Computed values

[PBEsol] cesium germanium chloride (CsGeCl3) (No. 11): hole effective mass (harmonic mean over directions) = 2.388 mₑ
[LDA] hexagonal molybdenum ditelluride, free-standing 2D crystal, 2 layers (remark: doubtful): hole effective mass (harmonic mean over directions) = 0.687 mₑ
[PBE] Zn3STe2 (No. 8): hole effective mass (harmonic mean over directions) = 0.207 mₑ
[r2SCAN+rVV10] Pb2SeSO6 (No. 6): hole effective mass (harmonic mean over directions) = 1.808 mₑ
[LAK] WMo3Te4SSe3 (Pm): hole effective mass (harmonic mean over directions) = 1.301 mₑ
[r2SCAN+rVV10] ilmenite-type calcium stannate (remark: doubtful): hole effective mass (harmonic mean over directions) = 2.228 mₑ
[PBE] ordered Mg3Ga0.5Al1.5O6 (No. 8): hole effective mass (harmonic mean over directions) = 2.389 mₑ
[r2SCAN] ordered Hf0.25Zr0.75O2 (No. 1) (remark: doubtful): hole effective mass (harmonic mean over directions) = 2.646 mₑ
[RPBE] ordered InP0.5As0.5 (No. 1) (remark: doubtful: the gap is so narrow that the bands may be inverted): hole effective mass (harmonic mean over directions) = 0.051 mₑ
[PBE+D3(BJ)] 1T-hafnium disulfide: hole effective mass (harmonic mean over directions) = 0.657 mₑ
[PW91] ZnTiO3 (C2/m) (remark: doubtful): hole effective mass (harmonic mean over directions) = 0.817 mₑ
[GLLB-SC] ordered PtSe0.25S0.75Te, free-standing 2D crystal: hole effective mass (harmonic mean over directions) = 1.022 mₑ
[r2SCAN+D3(BJ)] ordered SnSe0.5S1.5 (No. 164) (remark: doubtful): hole effective mass (harmonic mean over directions) = 1.928 mₑ
[r2SCAN] beta-zirconium nitride chloride, free-standing 2D crystal, 2 layers: hole effective mass (harmonic mean over directions) = 1.375 mₑ
[BLYP] Sr3CaHg2Sn2 (P-4m2) (remark: doubtful: the gap is so narrow that the bands may be inverted): hole effective mass (harmonic mean over directions) = 0.085 mₑ
[optB88-vdW] TiSn3O8 (No. 156): hole effective mass (harmonic mean over directions) = 3.344 mₑ
[PBEsol] ordered Sc0.6In0.2Al0.2N (No. 8): hole effective mass (harmonic mean over directions) = 0.502 mₑ, GH = 141.1 GPa, Young's modulus E in the Hill approximation = 346.5 GPa, ν_VRH = 0.228, polycrystalline longitudinal sound velocity = 8.716 km/s
[LDA] ordered WSe1.5S0.5 (No. 8), free-standing 2D crystal, 1 layer: hole effective mass (harmonic mean over directions) = 0.454 mₑ
[PBE] YLuSe2F2 (No. 166): hole effective mass (harmonic mean over directions) = 0.416 mₑ, GH = 30.80 GPa, Young's modulus E in the Hill approximation = 80.32 GPa, second-order elastic constant C11 = 121.6 GPa, second-order elastic constant C12 = 43.25 GPa
[PBEsol] Na2Ga2Si3GeO12 (P1): hole effective mass (harmonic mean over directions) = 3.229 mₑ, energy of mixing ΔE_mix (reference states: NaGaSi2O6 and NaGaGe2O6, both in space group C2/c) = 2.696 meV atom⁻¹
[optB88-vdW] zinc silicon nitride (ZnSiN2) (No. 156): hole effective mass (harmonic mean over directions) = 0.673 mₑ, GH = 89.86 GPa, Young's modulus E in the Hill approximation = 226.9 GPa, second-order elastic constant C11 = 284.5 GPa, second-order elastic constant C12 = 99.63 GPa
[r2SCAN+rVV10] Ca3NP (Pm-3m): hole effective mass (harmonic mean over directions) = 0.285 mₑ, GH = 57.29 GPa, Young's modulus E in the Hill approximation = 133.9 GPa, second-order elastic constant C11 = 161.5 GPa, second-order elastic constant C12 = 20.40 GPa, second-order elastic constant C44 = 49.83 GPa
[PBE] ordered Zn0.5Cd0.5Al2O4 (No. 216): hole effective mass (harmonic mean over directions) = 0.882 mₑ, GH = 78.98 GPa, Young's modulus E in the Hill approximation = 206.7 GPa, highest zone-center phonon frequency of the computed cell = 796.9 cm-1, energy of mixing ΔE_mix (reference states: ZnAl2O4 and CdAl2O4, both in space group Fd-3m) = 15.74 meV atom⁻¹, ν_VRH = 0.309
[optB88-vdW] YGaAlN3 (No. 8) (remark: doubtful): hole effective mass (harmonic mean over directions) = 2.977 mₑ
[mBJ] Ba2ZrTiO6 (Fm-3m) (remark: doubtful): hole effective mass (harmonic mean over directions) = 1.458 mₑ
[PBE+D3(BJ)] MgCdZn6O8 (Cm): hole effective mass (harmonic mean over directions) = 0.546 mₑ, energy of mixing ΔE_mix (reference states: CdZn3O4 and MgZn3O4, both in space group Cm) = 3.992 meV atom⁻¹
[r2SCAN+rVV10] SnHfO3 (No. 148), free-standing 2D crystal, 1 layer: hole effective mass (harmonic mean over directions) = 1.647 mₑ
[SCAN] RbKSn2O3 (No. 166): hole effective mass (harmonic mean over directions) = 0.220 mₑ
[LAK] SnBiSbTe4 (No. 166): hole effective mass (harmonic mean over directions) = 0.141 mₑ
[PBE+D3(BJ)] tin monoxide (SnO) (No. 31), free-standing 2D crystal, 2 layers (remark: doubtful): hole effective mass (harmonic mean over directions) = 3.073 mₑ
[rev-vdW-DF2] lead iodide (PbI2) (No. 64), free-standing 2D crystal, 4 layers: hole effective mass (harmonic mean over directions) = 0.917 mₑ
[r2SCAN+D3(BJ)] CaH2O2 (P-3m1), sheet, 1 layer: hole effective mass (harmonic mean over directions) = 1.347 mₑ